Computed values

- clean GaAs(111)B(2×2) slab, neutral C atom on As's site, 1.66 nm² simulation cell: r²SCAN+rVV10 (remark: this method missed its lab check) segregation energy from the fifth atomic layer to an adatom's place (negative if favourable) 0.26 eV, segregation energy from the fifth atomic layer to the top atomic layer (a site that bears an adatom) (negative if favourable) 0.11 eV, segregation energy from the fifth atomic layer to the top atomic layer (a threefold site) (negative if favourable) 0.19 eV, energy of segregation to atomic layer 3 from atomic layer 5 (negative values favor segregation) -0.30 eV
- clean GaN(0001)-2×2 with Ga adatoms, strained by −3.0% in its plane, neutral In atom on Ga's site, 0.99 nm² cell: rev-vdW-DF2//r²SCAN+rVV10 (remark: r2SCAN+rVV10 missed its lab check) segregation energy from the fifth atomic layer to an adatom's place (negative if favourable) -1.75 eV, segregation energy from the fifth atomic layer to the top atomic layer (a site that bears an adatom) (negative if favourable) -0.94 eV, segregation energy from the fifth atomic layer to the top atomic layer (a threefold site) (negative if favourable) -0.78 eV, energy of segregation to atomic layer 3 from atomic layer 5 (negative values favor segregation) -0.06 eV
- clean In-adatom InN(0001)-(2×2) surface, neutral Mg atom on In's site, 1.30 nm² simulation cell: RPBE//r²SCAN+rVV10 (remark: r2SCAN+rVV10 missed its lab check; its electronic state is in doubt; the polar slab has an unscreened field) segregation energy from the fifth atomic layer to an adatom's place (negative if favourable) 1.41 eV, segregation energy from the fifth atomic layer to the top atomic layer (a threefold site) (negative if favourable) -0.48 eV, energy of segregation to atomic layer 3 from atomic layer 5 (negative values favor segregation) -0.23 eV